Task: estimate the LDA result for Ge2VBiS5 (P3m1) (at 1.5 GPa).
Answer: largest on-site spin moment 2.369 Bohr magnetons

Task: estimate the HSEsol result for a 2D form of VNbS4.
Answer: largest on-site spin moment 1.479 Bohr magnetons

Task: estimate the PBEsol result for BaCaCr2O6 (P4/mmm) (-3% biaxial strain in the (001) plane) (remark: not the ground state; doubtful).
Answer: largest on-site spin moment 1.655 Bohr magnetons and E_strain 13.16 meV per atom

Q: What does r²SCAN give for Ca2CrNbO6 (P21/m)?
A: The largest on-site spin moment is 2.800 Bohr magnetons.

Task: estimate the r²SCAN result for Mn3Ni2O7 (Cmcm).
Answer: largest on-site spin moment 3.850 Bohr magnetons

Q: What does PBE give for CrFeO3 (R-3) (under uniaxial strain of +2.4% in the [0001] direction, other dimensions fixed)?
A: The largest on-site spin moment is 3.767 Bohr magnetons, the E_strain is 4.124 meV per atom and the uniaxial tensile stress (negative in compression) is 5.726 GPa.

Q: What does HSE06 give for GdYO3 (P3m1) (on the lattice of LaYO3)?
A: The largest on-site spin moment is 6.850 Bohr magnetons.

Task: estimate the PBE+U result for RbFeF4 (rubidium tetrafluoroferrate(III)) (Pmmn).
Answer: largest on-site spin moment 4.400 Bohr magnetons

Task: estimate the rVV10 result for MnNBr (P-6m2) (remark: not the ground state).
Answer: largest on-site spin moment 4.314 Bohr magnetons

Q: What does rSCAN give for Ba3SrMn4O12 (P-3m1) (remark: not the ground state)?
A: The largest on-site spin moment is 2.711 Bohr magnetons.

Task: estimate the PBE result for Cr2OSe (P-4m2) (spins alternating (110) planes).
Answer: largest on-site spin moment 3.457 Bohr magnetons

Task: estimate the HSE06 result for CdFeC2O6 (R-3) (on the lattice of CaCdC2O6).
Answer: largest on-site spin moment 3.737 Bohr magnetons